Simulation summary

Task: estimate the optB86b-vdW result for a 4-layer stack of BN in Ab Ca Ac Ca stacking (sites lettered from the bottom, anions in capitals) (remark: not checked against measurements).
Answer: mean on-site electrostatic potential of layer 2 with respect to that of layer 1 (layers labeled from the bottom) -114.7 mV, mean on-site electrostatic potential of layer 3 with respect to that of layer 2 (layers labeled from the bottom) -2.2 mV and mean on-site electrostatic potential of layer 4 with respect to that of layer 3 (layers labeled from the bottom) -23.7 mV

Q: What does r2SCAN+rVV10 give for a wurtzite-phase Ga0.67Sc0.33N (0001) layer between two grounded Ti-terminated TiN (111) contacts (8 cation planes thick, ordered alloy with zigzag chains of the rarer cation, rock-salt TiN strained to fit the film, single domain, planes counted from the interface that the polarization points away from) (remark: not checked against measurements; an interface reacted)?
A: The layer-projected DOS at the Fermi energy, cation layer 7 is 0.073 per eV per cation and the layer-projected DOS at the Fermi energy, cation layer 8 is 0.21 per eV per cation.

Q: What does r²SCAN give for an In atom (bonded to 5 O; 2.79 Å from the defect) at an O vacancy holding two H (charge +2; as one H on metal and a hydroxyl; the missing O was bonded to 1 In, 1 Ga and 1 Zn; nearest metals Zn at 1.7 Å, Ga at 2.0 Å, In at 2.8 Å, Zn at 3.3 Å and Zn at 3.3 Å) in non-crystalline In–Ga–Zn oxide with [In]:[Ga]:[Zn] = 5:1:6 (remark: not checked against measurements; a learned potential made the glass; without the cell's charged background, about 0.2 eV higher per unit of positive charge; with the core hole its sign may differ)?
A: The initial-state In 1s binding energy relative to the average for indium in the defect-free film is 0.39 eV and the initial-state chemical shift of the In 1s XPS binding energy from the same atom's defect-free value is 0.04 eV.

Task: estimate the harmonic transition-state theory on rev-vdW-DF2 result for SiFI2* ⟶ SiI2* + F* at the Ni-terminated (100) facet of δ-phase Ni2Si (lattice constants b < a < c) (remark: this method missed its lab check on barriers; a bond is so stretched that an adsorbate may be little more than its pieces).
Answer: common logarithm of the rate constant of the back reaction in s⁻¹ per site, at 300 °C and unit coverages 3.7

Task: estimate the r2SCAN+rVV10//rev-vdW-DF2 result for the reaction CHNH2* → CHNH* + H* on Cu(111) (remark: not checked against measurements).
Answer: surface reaction energy ΔE, each adsorbate in its own cell -0.12 eV

Q: What does a mean-field microkinetic model on r2SCAN+rVV10//rev-vdW-DF2 (worse than guessing on published processes) give for ruthenium thermal ALD on Ru(0001), metal precursor [RuCl2(CO)3]2, co-reactant SiH4 (doses: 10 Pa for 2 s then 100 Pa for 10 s, with 5 s purges) (remark: this model missed its lab check; the model has no sink for the precursor's carbon, so any that stays limits growth; some by-products' volatility is assumed; self-limited growth, with solid Ru2Si3 favoured)?
A: The net number of Ru atoms deposited per unit area per cycle at 100 °C is 2.3 atoms/nm².

Task: estimate the r2SCAN+rVV10//rev-vdW-DF2 result for the reaction CH3C(O)O* → CH3CO* + O* on Rh(111) (remark: not checked against measurements; the slab's lower magnetic state isn't used).
Answer: surface reaction energy ΔE, each adsorbate in its own cell 0.21 eV

Q: What does ωB97M-V/SMD//B3LYP-D4 give for the H3PO4-assisted aqueous-phase reaction GeH2(GeH3)-GeH3 + H2O (Ge–Ge cleavage, Ge cluster model) (3 further explicit waters, etchant at 1 mol/L, direct path with no adduct) (remark: this method missed its lab check; ωB97M-V's barriers for Ge and SiGe are far above those from measured etch rates)?
A: The in vacuo electronic energy contribution to the free energy of activation at 25 °C is 131.7 kJ mol⁻¹, the contribution of implicit solvation to the free energy of activation at 25 °C is -7.8 kJ mol⁻¹, the zero-point component ΔE_ZPE of the Gibbs activation energy at 25 °C is -1.3 kJ mol⁻¹, the thermal enthalpy term in the activation free energy at 25 °C is 0.1 kJ mol⁻¹ and the −TΔS‡ at 25 °C is 55.4 kJ mol⁻¹.

Q: What does r²SCAN give for the hydrogen–silicon complex (H_i–Si_Hf) in HfZrO4 (HZO) in Pc (polar orthorhombic phase, Hf and Zr in alternate (001) planes, charge -1, C1 symmetry, local vibrational mode: the highest of 6, mainly a stretch of Si-H)?
A: The H→D isotope shift of the defect's harmonic vibrational frequency is -765.9 cm⁻¹, the harmonic H/D frequency ratio with the defect's H replaced by D is 1.391 and the ²⁸Si→³⁰Si isotope shift of the harmonic frequency for the defect's Si atom is -2.9 cm⁻¹.

Task: estimate the HSE06 on r2SCAN+rVV10 geometries result for polar orthorhombic (Pca21) ZrO2 with Ti on 6.25% of the cation sites ((001) film at +2% biaxial strain, one quasi-random Zr30Ti2O64 cell, lowest unconstrained path found for polarization reversal in 32 formula units).
Answer: computed energy gap (at the transition state) 4.8 eV

Task: estimate the B3LYP-D4/C-PCM with 12 explicit outer waters result for aqueous HSO4⁻ (singlet, protonated at sulfuryl O; ligand, in any protonation state: sulfate).
Answer: mean H-bond count with outer waters (solute as donor) 1 and average hydrogen-bond number ⟨N_HB⟩ (donor: outer waters, acceptor: solute) 6

Task: estimate the harmonic transition-state theory on r2SCAN+rVV10//rev-vdW-DF2 result for the reaction Mo(C6H6)(CO)2* → Mo(C6H6)(CO)* + CO* on Mo(110) (remark: the same calculation in rev-vdW-DF2 missed its lab check on barriers; close to its periodic image, so may depend on the cell's size; the saddle has no imaginary mode on a rigid slab; the barrier may be too low, as DFT didn't follow the whole path).
Answer: common logarithm of the rate constant of the back reaction in s⁻¹ per site, at 300 °C and unit coverages 5.0